Calculated properties

La3Ag3Si2Ge (P-62m) was studied in PET-OMat-S (machine-learned potential), where its VRH shear modulus G equals 32.29 GPa, its Young's modulus (Voigt–Reuss–Hill average) equals 83.31 GPa, its c11 equals 93.08 GPa, its c12 equals 37.20 GPa, its c13 equals 58.53 GPa and its c33 equals 114.8 GPa. Mn3CrW2 (R-3m) was studied in PET-OMat-S (machine-learned potential), where its VRH shear modulus G equals 81.89 GPa, its Young's modulus (Voigt–Reuss–Hill average) equals 221.2 GPa, its c11 equals 358.6 GPa, its c12 equals 195.5 GPa, its c13 equals 182.4 GPa and its c33 equals 385.7 GPa. Pt2Mo2NbSi6 (Cm) was studied in PET-OMat-S (machine-learned potential), where its VRH shear modulus G equals 74.49 GPa, its Young's modulus (Voigt–Reuss–Hill average) equals 196.4 GPa, its Poisson's ratio (Voigt–Reuss–Hill average) equals 0.318, its longitudinal sound velocity vl (polycrystalline) equals 5.667 km/s, its transverse acoustic velocity vT in polycrystalline form equals 2.926 km/s and its elastic-constant Debye temperature TD equals 398.7 K. Ti6ZnGa (Pm-3) was studied in PET-OMat-S (machine-learned potential), where its VRH shear modulus G equals 66.52 GPa, its Young's modulus (Voigt–Reuss–Hill average) equals 166.7 GPa, its c11 equals 240.3 GPa, its c12 equals 48.76 GPa, its c44 equals 51.94 GPa and its Poisson's ratio (Voigt–Reuss–Hill average) equals 0.253. VNi5 (C2/m) was studied in PET-OMat-S (machine-learned potential), where its VRH shear modulus G equals 91.71 GPa, its Young's modulus (Voigt–Reuss–Hill average) equals 238.8 GPa, its Poisson's ratio (Voigt–Reuss–Hill average) equals 0.302, its longitudinal sound velocity vl (polycrystalline) equals 6.110 km/s, its transverse acoustic velocity vT in polycrystalline form equals 3.256 km/s and its elastic-constant Debye temperature TD equals 486.7 K. Pb3CdTe4 (R-3m) was studied in DFT (PBEsol), where its VRH shear modulus G equals 19.24 GPa, its Young's modulus (Voigt–Reuss–Hill average) equals 50.86 GPa, its c11 equals 71.77 GPa, its c12 equals 33.62 GPa and its c13 equals 37.96 GPa. RhZnSi2 (P4/nmm) was studied in PET-OMAD-S (machine-learned potential), where its VRH shear modulus G equals 22.01 GPa, its Young's modulus (Voigt–Reuss–Hill average) equals 62.73 GPa, its c11 equals 143.6 GPa, its c12 equals 142.0 GPa, its c13 equals 102.6 GPa and its c33 equals 306.2 GPa. Within r2SCAN meta-GGA, SrHOCl (C2/m) is found to have a VRH shear modulus G of 11.59 GPa, a Young's modulus (Voigt–Reuss–Hill average) of 31.19 GPa, a Poisson's ratio (Voigt–Reuss–Hill average) of 0.345, a longitudinal sound velocity vl (polycrystalline) of 3.971 km/s and a transverse acoustic velocity vT in polycrystalline form of 1.931 km/s. Within PET-OMat-S (machine-learned potential), NbTa2SiC4 (P3m1) is found to have a VRH shear modulus G of 60.91 GPa, a Young's modulus (Voigt–Reuss–Hill average) of 165.3 GPa, a c11 of 289.0 GPa, a c12 of 118.2 GPa, a c13 of 157.2 GPa and a c33 of 302.9 GPa. Ga3VTi4 (I4/mmm) was studied in r2SCAN meta-GGA, where its VRH shear modulus G equals 56.34 GPa, its Young's modulus (Voigt–Reuss–Hill average) equals 148.5 GPa, its c11 equals 241.7 GPa, its c12 equals 42.77 GPa, its c13 equals 122.7 GPa and its c33 equals 166.0 GPa. V2Pt3Zn (P4/mmm) was studied in PET-OMat-S (machine-learned potential), where its VRH shear modulus G equals 98.47 GPa, its Young's modulus (Voigt–Reuss–Hill average) equals 254.6 GPa, its c11 equals 409.0 GPa, its c12 equals 81.29 GPa, its c13 equals 141.2 GPa and its c33 equals 303.3 GPa. In experiments on ZnTe (F-43m), the shear modulus is 23.5 GPa and the Young's modulus is 61 GPa (literature aggregate value). Within WC, wurtzite ZnTe is found to have a VRH shear modulus G of 23.91 GPa, a Young's modulus (Voigt–Reuss–Hill average) of 62.02 GPa, a c11 of 85.16 GPa, a c12 of 37.80 GPa and a c13 of 27.74 GPa. Li9NTe3 (Pm-3m) was studied in DFT (PBEsol), where its VRH shear modulus G equals 27.76 GPa, its Young's modulus (Voigt–Reuss–Hill average) equals 66.55 GPa, its c11 equals 67.82 GPa, its c12 equals 21.32 GPa and its c44 equals 31.24 GPa. Ga4As3Sb (P-4m2) (lattice fixed to that of In4As3Sb) was studied in DFT (PBEsol), where its VRH shear modulus G equals 27.08 GPa, its Young's modulus (Voigt–Reuss–Hill average) equals 57.36 GPa, its c11 equals 59.45 GPa, its c12 equals -0.72 GPa, its c13 equals 6.47 GPa and its c33 equals 51.74 GPa. TaTi (Pmmn) (lattice fixed to that of TiMo) was studied in PET-OMat-S (machine-learned potential), where its VRH shear modulus G equals 30.05 GPa, its Young's modulus (Voigt–Reuss–Hill average) equals 85.38 GPa, its Poisson's ratio (Voigt–Reuss–Hill average) equals 0.421, its longitudinal sound velocity vl (polycrystalline) equals 4.332 km/s, its transverse acoustic velocity vT in polycrystalline form equals 1.602 km/s and its elastic-constant Debye temperature TD equals 213.9 K. Within DFT (PBEsol), Y2Pb (P4/nmm) is found to have a VRH shear modulus G of 36.06 GPa, a Young's modulus (Voigt–Reuss–Hill average) of 89.75 GPa, a c11 of 90.19 GPa, a c12 of 44.29 GPa, a c13 of 31.31 GPa and a c33 of 136.4 GPa. PdRu3V8 (P4/mmm) was studied in PET-OMat-S (machine-learned potential), where its VRH shear modulus G equals 80.37 GPa, its Young's modulus (Voigt–Reuss–Hill average) equals 213.2 GPa, its c11 equals 322.6 GPa, its c12 equals 163.4 GPa, its c13 equals 143.1 GPa and its c33 equals 297.1 GPa. HoNaRbKF6 (P4/nmm) was studied in SevenNet-l3i5 (machine-learned potential), where its VRH shear modulus G equals 12.54 GPa, its Young's modulus (Voigt–Reuss–Hill average) equals 33.19 GPa, its maximum zone-centre phonon frequency ω_max of the modelled cell equals 542.3 cm^-1, its ΔE relative to the F-43m configuration equals 53.27 meV/atom and its Poisson's ratio (Voigt–Reuss–Hill average) equals 0.324. Ga4Ni3CoIr4Fe2Zr2 (Fmm2) was studied in PET-OMat-S (machine-learned potential), where its VRH shear modulus G equals 60.16 GPa, its Young's modulus (Voigt–Reuss–Hill average) equals 162.4 GPa, its Poisson's ratio (Voigt–Reuss–Hill average) equals 0.349, its longitudinal sound velocity vl (polycrystalline) equals 4.733 km/s, its transverse acoustic velocity vT in polycrystalline form equals 2.277 km/s and its elastic-constant Debye temperature TD equals 315.4 K. Within DFT (PBEsol), InScB2N4 (I-42m) is found to have a VRH shear modulus G of 58.73 GPa, a Young's modulus (Voigt–Reuss–Hill average) of 161.8 GPa, a c11 of 286.3 GPa, a c12 of 174.3 GPa and a c13 of 154.3 GPa. ScWN3 (C2/m) was studied in MACE-MPA-0 (machine-learned potential) (remark: doubtful: it relaxed to a cell whose proportions differ from the given one's by over 8%), where its VRH shear modulus G equals 57.94 GPa, its Young's modulus (Voigt–Reuss–Hill average) equals 151.7 GPa, its Poisson's ratio (Voigt–Reuss–Hill average) equals 0.309, its longitudinal sound velocity vl (polycrystalline) equals 5.565 km/s, its transverse acoustic velocity vT in polycrystalline form equals 2.925 km/s and its elastic-constant Debye temperature TD equals 411.2 K. Within PET-OMAD-S (machine-learned potential), Li2CdTl (F-43m) is found to have a VRH shear modulus G of 16.32 GPa, a Young's modulus (Voigt–Reuss–Hill average) of 42.82 GPa, a c11 of 43.48 GPa, a c12 of 35.07 GPa, a c44 of 36.65 GPa and a Poisson's ratio (Voigt–Reuss–Hill average) of 0.312. Within SevenNet-0 (machine-learned potential), MgZnSe2 (P4/mmm) is found to have a VRH shear modulus G of 31.88 GPa, a Young's modulus (Voigt–Reuss–Hill average) of 82.60 GPa, a c11 of 111.5 GPa, a c12 of 39.38 GPa, a c13 of 50.44 GPa and a c33 of 102.7 GPa. Within PET-MAD-S 1.6 (machine-learned potential), Al3B2P3As2 (R3m) is found to have a VRH shear modulus G of 63.50 GPa, a Young's modulus (Voigt–Reuss–Hill average) of 155.7 GPa, a c11 of 176.4 GPa, a c12 of 47.36 GPa, a c13 of 43.25 GPa and a c33 of 237.9 GPa. Within rev-vdW-DF2, AlAuSe2 (R-3m) is found to have a VRH shear modulus G of 19.40 GPa, a Young's modulus (Voigt–Reuss–Hill average) of 52.75 GPa and a Poisson's ratio (Voigt–Reuss–Hill average) of 0.359. Within DFT (PBEsol), Zn3Hg2S2Se3 (Imm2) is found to have a VRH shear modulus G of 21.47 GPa, a Young's modulus (Voigt–Reuss–Hill average) of 57.90 GPa, a Poisson's ratio (Voigt–Reuss–Hill average) of 0.348, a longitudinal sound velocity vl (polycrystalline) of 3.802 km/s, a transverse acoustic velocity vT in polycrystalline form of 1.836 km/s and an elastic-constant Debye temperature TD of 214.7 K. SiSn (Pnnm) was studied in SevenNet-0 (machine-learned potential), where its VRH shear modulus G equals 16.72 GPa, its Young's modulus (Voigt–Reuss–Hill average) equals 45.29 GPa, its Poisson's ratio (Voigt–Reuss–Hill average) equals 0.354, its empirically predicted hardness HV equals 2.525 GPa, its longitudinal sound velocity vl (polycrystalline) equals 4.106 km/s and its transverse acoustic velocity vT in polycrystalline form equals 1.950 km/s. Within PET-OMat-S (machine-learned potential), Sn2Pt4LuLa3 (Amm2) is found to have a VRH shear modulus G of 27.86 GPa, a Young's modulus (Voigt–Reuss–Hill average) of 75.57 GPa, a Poisson's ratio (Voigt–Reuss–Hill average) of 0.356, a longitudinal sound velocity vl (polycrystalline) of 3.346 km/s, a transverse acoustic velocity vT in polycrystalline form of 1.581 km/s and an elastic-constant Debye temperature TD of 183.7 K. Within DFT (PBEsol), CrVZrN3 (P3m1) is found to have a VRH shear modulus G of 158.6 GPa, a Young's modulus (Voigt–Reuss–Hill average) of 399.3 GPa, a c11 of 492.0 GPa, a c12 of 165.9 GPa, a c13 of 187.3 GPa and a c33 of 422.9 GPa. Within PET-OMAD-S (machine-learned potential), Pd2S3 (R-3) is found to have a VRH shear modulus G of 27.10 GPa, a Young's modulus (Voigt–Reuss–Hill average) of 71.77 GPa, a c11 of 117.5 GPa, a c12 of 54.15 GPa, a c13 of 46.77 GPa and a c33 of 89.23 GPa. Within Stillinger-Weber (force field), HgZn3Se2Te2 (Amm2) is found to have a VRH shear modulus G of 25.54 GPa, a Young's modulus (Voigt–Reuss–Hill average) of 67.52 GPa, a Poisson's ratio (Voigt–Reuss–Hill average) of 0.322, a longitudinal sound velocity vl (polycrystalline) of 3.938 km/s, a transverse acoustic velocity vT in polycrystalline form of 2.018 km/s and an elastic-constant Debye temperature TD of 224.9 K. Within EAM (force field), CoMo2W (R-3m) (remark: doubtful: it relaxed to a cell whose proportions differ from the given one's by over 8%) is found to have a VRH shear modulus G of 46.47 GPa, a Young's modulus (Voigt–Reuss–Hill average) of 124.9 GPa, a c11 of 206.0 GPa, a c12 of 95.12 GPa, a c13 of 86.18 GPa and a c33 of 254.0 GPa.